SnMg$_{7}$O$_{8}$ (R-3m, no. 166) by mBJ => theoretical direct gap E$_{g}$,dir 0.795 eV
ZrMgTe$_{2}$ (P6$_{3}$/mmc, no. 194), at 1 GPa by TM => theoretical direct gap E$_{g}$,dir 0.629 eV
Cd4SeS3 (Cmmm) by HSE06 hybrid DFT => theoretical direct gap E$_{g}$,dir 0.822 eV
ZnCd$_{2}$MgSe$_{4}$ (P-42m, no. 111) by AM05 => theoretical direct gap E$_{g}$,dir 1.291 eV
C$_{3}$H$_{8}$ClNO$_{4}$ (P2$_{1}$/c, no. 14), at 1 GPa by rVV10 => theoretical direct gap E$_{g}$,dir 5.822 eV
orthorhombic distrontium silicide (Pnma, no. 62) by MS2 => theoretical direct gap E$_{g}$,dir 0.647 eV
MgHg$_{2}$STe$_{2}$ (I-4m2, no. 119), -0.5% biaxial strain in the (110) plane by r2SCAN meta-GGA => theoretical direct gap E$_{g}$,dir 0.565 eV
BeFeSi (I4mm) by DFT-LDA => theoretical direct gap E$_{g}$,dir 0.605 eV
Sc4In2GaN7 (I4mm) by DFT-LDA (remark: doubtful: the gap is so narrow that the bands may be crossed or inverted) => theoretical direct gap E$_{g}$,dir 0.226 eV
RhCs$_{3}$F$_{6}$ (C2/m, no. 12), +1% uniaxial strain along [010] by HSE06 hybrid DFT => theoretical direct gap E$_{g}$,dir 4.691 eV
hexagonal lanthanum sesquioxide, +4.5% shear strain between [1-100] and [0001] by DD-r2SCANH => theoretical direct gap E$_{g}$,dir 6.169 eV [expt.: La2O3 (C-form, Ia-3): optical gap = 5.6 eV (film, onset of strong absorption, UV absorption edge)]
Li2InGaS4 (I-42m) by HSE06 hybrid DFT => theoretical direct gap E$_{g}$,dir 3.186 eV, median optical transition energy 7.661 eV
PbHgTe$_{2}$ (P6$_{3}$mc, no. 186) by WC => theoretical direct gap E$_{g}$,dir 0.544 eV
BeZn3Se4 (P-43m), +3% uniaxial strain along [001] by DFT-LDA => theoretical direct gap E$_{g}$,dir 1.514 eV
C$_{6}$H$_{4}$ClNO$_{2}$ (P1, no. 1), at 4 GPa by HSE06+D3(BJ) => theoretical direct gap E$_{g}$,dir 4.226 eV
Rb3CoH6 (Fm-3m), +2.4% biaxial strain in the (111) plane, other dimensions held by DFT (PBEsol) => theoretical direct gap E$_{g}$,dir 1.802 eV